DFT results

ordered Sn0.25Si0.75O2 in Immm by GGA-PBEsol => hole mass (harmonic mean over directions) 1.314 m_e, shear modulus (Hill average) 149.6 GPa, Young's modulus (Hill average) 375.7 GPa, Poisson's ratio (Hill average) 0.256, longitudinal speed of sound in a polycrystal 9.432 km/s
ScSb3Se3Te3 in Cm, at 1 gigapascals by DFT-LDA (remark: doubtful: the gap is so narrow that the bands may be inverted) => hole mass (harmonic mean over directions) 0.183 m_e
TaVMoO8 in Cm, ε_[001] = -2%, uniaxial by r²SCAN+rVV10 => hole mass (harmonic mean over directions) 2.222 m_e
In2GaAl3N6 in P31m, ε_[0001] = +2.4%, uniaxial by RPBE => hole mass (harmonic mean over directions) 0.451 m_e
SiPCl in P1, ε_[001] = -0.8%, uniaxial by PBE+D3(BJ) (remark: doubtful: it relaxed to a cell whose proportions differ from the given one's by over 8%) => hole mass (harmonic mean over directions) 0.356 m_e, energy relative to the unstrained cell 0.505 meV/atom, uniaxial stress, positive in tension -0.756 GPa
ordered Sb2Se1.5Te1.5, 2D form, under an in-plane biaxial strain of +1.5% by DFT-LDA (remark: doubtful: the gap is so narrow that the bands may be inverted) => hole mass (harmonic mean over directions) 0.461 m_e
ScYAl2O6 in P-3m1 by GGA-PBE => hole mass (harmonic mean over directions) 1.201 m_e
ordered Ta1.5Nb0.5O5 in Pm, +4.5% [100]/[001] shear strain by GGA-PBE (remark: doubtful: the differences between the cells may be largely numerical noise or rounding) => hole mass (harmonic mean over directions) 2.157 m_e
potassium aluminium molybdate in P-3m1, (0001) plane strained biaxially by +1.2% by GGA-PBE (remark: doubtful) => hole mass (harmonic mean over directions) 2.877 m_e
sodium hexafluoroscandate in Fm-3m by r²SCAN (remark: doubtful) => hole mass (harmonic mean over directions) 3.583 m_e
Ta3SbO10 in Pm by GGA-PBE (remark: doubtful) => hole mass (harmonic mean over directions) 2.216 m_e
ordered Ga0.2In0.8P in Imm2, at 0.5 gigapascals by revTPSS => hole mass (harmonic mean over directions) 0.157 m_e
Cs2AgYCl6 in P4/mmm by GGA-PBEsol => hole mass (harmonic mean over directions) 0.544 m_e, shear modulus (Hill average) 10.48 GPa, Young's modulus (Hill average) 27.12 GPa, elastic constant C11 65.69 GPa, elastic constant C12 15.86 GPa
ordered W0.25Mo0.75S2 in Pmm2 by optB86b-vdW => hole mass (harmonic mean over directions) 0.763 m_e
CdSnO2 in P4/nmm, at 2 GPa by DFT-LDA => hole mass (harmonic mean over directions) 0.843 m_e
Ba2BiTaO6 in Pmm2, +3% [001] uniaxial strain, lateral dimensions fixed by GGA-PBE => hole mass (harmonic mean over directions) 1.144 m_e, energy relative to the unstrained cell 3.373 meV/atom, uniaxial stress, positive in tension 1.949 GPa
Li3BiO4 in Pmn21 by DFT-LDA => hole mass (harmonic mean over directions) 1.039 m_e
ordered WS0.25Se1.75 in P3m1 by PBE+D3(BJ) => hole mass (harmonic mean over directions) 0.963 m_e
BVO4 in I-4, at 2 gigapascals by r²SCAN (remark: doubtful) => hole mass (harmonic mean over directions) 3.111 m_e
NaCuH2Se2 in C2 by r²SCAN (remark: doubtful: it relaxed to a cell whose proportions differ from the given one's by over 8%) => hole mass (harmonic mean over directions) 1.742 m_e
HfSi7C8 in P3m1 by GGA-PBE (remark: doubtful) => hole mass (harmonic mean over directions) 0.847 m_e
Cd7S3Se2Te2 in Imm2, +1% biaxial strain in the (010) plane by GGA-PBE => hole mass (harmonic mean over directions) 0.392 m_e, energy relative to the unstrained cell 1.066 meV/atom, mean in-plane stress, positive in tension 0.712 GPa
Sr2ZnWO6 in P21/c, +1.5% uniaxial strain along [010] by optB88-vdW (remark: doubtful) => hole mass (harmonic mean over directions) 0.758 m_e
ordered CdI1.5Cl0.5 in R-3m by vdW-DF-cx (remark: doubtful) => hole mass (harmonic mean over directions) 0.797 m_e
ordered Ga0.75Al0.25N in P3m1, (0001) plane strained biaxially by +0.5% by GGA-PBEsol => hole mass (harmonic mean over directions) 0.490 m_e
ordered Ga0.5Al0.5As0.5Sb0.5 in P3m1, (0001) plane strained biaxially by -1% by DFT-LDA => hole mass (harmonic mean over directions) 0.140 m_e, energy relative to the unstrained cell 2.396 meV/atom, mean in-plane stress, positive in tension -1.541 GPa
SrMgS2 in R-3m by WC => hole mass (harmonic mean over directions) 0.462 m_e
ordered Ga0.75Al0.25P0.75As0.25 in Cm, (001) plane strained biaxially by -1.5% by r²SCAN => hole mass (harmonic mean over directions) 0.239 m_e
GaInO3 in P63/mmc, using the ScInO3 cell parameters by r²SCAN => hole mass (harmonic mean over directions) 1.596 m_e
ordered Hf0.5Zr0.25Ti0.25O2 in P2/m by r²SCAN => hole mass (harmonic mean over directions) 1.974 m_e
chalcopyrite lithium selenogallate by PBEsol+D3 => hole mass (harmonic mean over directions) 0.414 m_e
BiSbSTe2 in R3m, -2.4% biaxial strain in the (0001) plane by PBE+D3(BJ) => hole mass (harmonic mean over directions) 0.208 m_e, energy relative to the unstrained cell 8.496 meV/atom, mean in-plane stress, positive in tension -1.985 GPa